DFT results

r2SCAN meta-GGA gives a Si dangling bond (backed by three Si) with added F near the interface of Al2O3 on Si(001) (0.9 Å into the Si from interface 1, the upper (001) face of Si against Al2O3) (remark: one site in one model; the site was built around H, so may be tight; a lower structure may be missing; the passivant also bonds to other atoms; not checked against measurements) a binding energy (positive if bound) relative to interstitial F 8.0 Å into the Si (Fermi level at the VBM of Si) of 2.27 eV, a binding energy (positive if bound) relative to interstitial F 8.0 Å into the Si (Fermi level at mid-gap of Si) of 2.65 eV and a binding energy (positive if bound) relative to interstitial F 8.0 Å into the Si (Fermi level at the CBM of Si) of 2.28 eV.